Computed values

When p-type conduction in Ba2ZnO3 (C2/c) is calculated with r²SCAN + spin-orbit coupling, the thermoelectric power at 900 K and a carrier density of 1e+18 cm⁻³ is 797 μV/K, the thermoelectric power at 900 K and a carrier density of 1e+19 cm⁻³ is 598 μV/K, the thermoelectric power at 900 K and a carrier density of 1e+20 cm⁻³ is 400 μV/K and the thermoelectric power at 900 K and a carrier density of 1e+21 cm⁻³ is 199 μV/K.

When RbTbCdTe3 (Cmcm) (at 300 K) is calculated with r²SCAN+rVV10, the median phonon group velocity (heat-carrying modes, minimum-κ direction) is 0.84 km s⁻¹ and the median relaxation time of heat-carrying phonons along the lowest-κ direction is 17 ps.

We ran r²SCAN + spin-orbit coupling on p-type conduction in Ba2AgSi3 (Fddd) (remark: The undoped crystal's own electrons and holes change the coefficient by 10 μV/K or more up to 10¹⁹ per cm³ at 300 K, up to 10²⁰ at 600 K and up to 10²¹ at 900 K, and the second set's often at heavier doping and lower temperature too. Those values, of which some even have their sign reversed, hang on the gap, and on giving electrons and holes the same relaxation time. r2SCAN usually makes a gap too narrow. HSE06 gives these bands a gap of 0.17 eV) and found that its thermoelectric power at 600 K and a carrier density of 1e+18 cm⁻³ is -51 μV/K, its thermoelectric power at 600 K and a carrier density of 1e+19 cm⁻³ is -39 μV/K, its thermoelectric power at 600 K and a carrier density of 1e+20 cm⁻³ is 73 μV/K and its thermoelectric power at 600 K and a carrier density of 1e+21 cm⁻³ is 90 μV/K.

When Cr2VTe4 (C2/m) is calculated with PBEsol, the electron-phonon resistivity at 300 K is 150.0 μΩ cm.

We ran HSE06 + spin-orbit coupling on p-type conduction in SnBrCl (Pnma) and found that its thermoelectric power at 900 K and a carrier density of 1e+18 cm⁻³ is 783 μV/K, its thermoelectric power at 900 K and a carrier density of 1e+19 cm⁻³ is 584 μV/K, its thermoelectric power at 900 K and a carrier density of 1e+20 cm⁻³ is 386 μV/K and its thermoelectric power at 900 K and a carrier density of 1e+21 cm⁻³ is 191 μV/K.

We ran r²SCAN + spin-orbit coupling on rhombohedral Sb2Te3 (R-3m) (remark: The undoped crystal's own electrons and holes change the coefficient by 10 μV/K or more up to 10¹⁸ per cm³ at 300 K, up to 10¹⁹ at 600 K and up to 10²⁰ at 900 K, and the second set's often at heavier doping and lower temperature too. Those values hang on the gap, and on giving electrons and holes the same relaxation time. r2SCAN usually makes a gap too narrow. HSE06 gives these bands a gap of 0.05 eV) and found that its ratio of electrical conductivity to relaxation time at 300 K without doping is 0.21 ×10¹⁸ per Ω m s, its ratio of electrical conductivity to relaxation time at 600 K without doping is 2.0 ×10¹⁸ per Ω m s and its ratio of electrical conductivity to relaxation time at 900 K without doping is 5.5 ×10¹⁸ per Ω m s.

We ran r²SCAN+rVV10 on HfP2S6 (Fdd2) and found that its closest P–S contact distance is 2.02 Å and its closest Hf–S contact distance is 2.54 Å.

When InSnF3 (Cm) is calculated with r²SCAN and r²SCAN+rVV10 (remark: signs depend on the cell's orientation), the electro-optic tensor element r42 is 17.0 pm/V, the electro-optic tensor element r62 is -14.6 pm/V, the electro-optic tensor element r11 is -10.3 pm/V, the electro-optic tensor element r23 is 7.40 pm/V, the electro-optic tensor element r13 is 6.29 pm/V and the electro-optic tensor element r31 is -3.94 pm/V.